Simulation summary

DFT (LDA) run on Mo2AuSe4 (Fd-3m) (remark: not the ground state; doubtful) finished: formation energy = -0.08 eV per atom
vdW-DF2 run on W4SO7 (R3) finished: formation energy = -1.68 eV per atom
DFT-PBEsol run on Sc3Hf2TaIr6 (Cmmm) finished: formation energy = -0.85 eV per atom
MS-B86bl run on ordered Ta1.5Nb0.5WCo (Pmm2) (remark: doubtful: it includes the strain energy of another functional's geometry) finished: formation energy = -0.06 eV per atom
DFT-r2SCAN run on CaAl2Sb (P4/mmm) finished: formation energy = -0.23 eV per atom
DFT-PBEsol run on ScHf2Fe9 (R-3m) finished: formation energy = -0.24 eV per atom
MACE-MPA-0 (machine-learned potential) run on HfTiMo2N2 (Pm) finished: formation energy = -0.85 eV per atom
BLYP run on ordered Sn0.25Ge0.75S0.25Se0.75 (Cm) (remark: doubtful: it includes the strain energy of another functional's geometry) finished: formation energy = -0.18 eV per atom
DFT-PBEsol run on Tl2ZnF4 (I4/mmm) finished: formation energy = -1.97 eV per atom
DFT-r2SCAN run on MgTi3Ir2NiIn2 (Amm2) finished: formation energy = -0.51 eV per atom
MS-PBEl run on YPd2Al (P6_3/mmc) finished: formation energy = -1.00 eV per atom
DFT-PBEsol run on PtCoCu2Al6 (P3m1) finished: formation energy = -0.50 eV per atom
DFT-PBEsol run on Al4ZrTiO10 (Amm2) finished: formation energy = -3.10 eV per atom
DFT (LDA) run on C6H2I2N2O (P2_12_12_1) (remark: doubtful: it includes the strain energy of another functional's geometry) finished: formation energy = 0.09 eV per atom
DFT-r2SCAN run on Ti3Bi2Sb (Cmcm) finished: formation energy = -0.30 eV per atom
HSE06+D3(BJ) run on ordered Zr0.25Ti0.75Se2 (R-3m) finished: formation energy = -1.31 eV per atom
DFT-r2SCAN run on ordered PbS0.25Se0.25Te0.5 (I4/mmm) finished: formation energy = -0.55 eV per atom
MACE-MPA-0 (machine-learned potential) run on TmZnIn (P63/mmc) finished: formation energy = -0.41 eV per atom
PBEsol+D3 run on MgAg2GeTe4 (I-42m) (remark: doubtful: it includes the strain energy of another functional's geometry) finished: formation energy = -0.11 eV per atom
r2SCAN+SOC run on ordered Hf1.5Zr0.5BiP (P3m1) finished: formation energy = -0.96 eV per atom
DFT-PBEsol run on AlB2-type chromium diboride finished: formation energy = -0.37 eV per atom; vs observed: formation enthalpy -30 kcal/mol, or -0.434 eV/atom (hexagonal)
PET-OMat-S (machine-learned potential) run on Fe2Co2Pt5Au3 (Cm) finished: formation energy = -0.04 eV per atom
AM05 run on Sr2Ni4Mg3Zn3 (Cmmm) finished: formation energy = -0.09 eV per atom
DFT-r2SCAN run on Al5As4Bi (I-4) finished: formation energy = -0.48 eV per atom